According to HSE, CuZn2AlSe4 (I-4) has a calculated bandgap of 2.2 eV.
At the r2SCAN+rVV10 level, Pb2CuO2Cl2 (I4/mmm) (species: O2) shows a ΔE for O2 release of 3.17 eV per molecule and a first-step weight loss due to O2 release of 2.8 %.
According to r²SCAN, Ba3Dy4O9 (R-3c) has a mass per unit volume of 7.37 g/cm^3 and an energy above the lowest-energy combination of other phases of -5 meV/atom.
According to GGA-PBEsol, NaEuZnO3 (P63mc) has a f-electron excitation energy to the unoccupied bands in the Hubbard-I approximation of 7.5 eV.
At the HSE level, HgMn3Te4 (I-42m) shows a calculated bandgap of 2.0 eV.
According to r2SCAN+U, Cr2NF3 (Imm2) has a maximum atomic magnetic moment μ_max of 2.70 μ_B, a μ_0M_s of 0.93 T, a magnitude of the spin polarisation P at the Fermi energy of 100 % and an energy advantage of parallel spin alignment over the best alternative arrangement of 19 meV per magnetic atom.
At the r²SCAN level, Ti2RuH2 (I4/mmm) shows a shear modulus μ of 93 GPa and an elastic modulus of 239 GPa.
According to r²SCAN, double perovskite Ba2MnWO6 (Fm-3m) has a formation energy per atom of -2.8 eV per atom.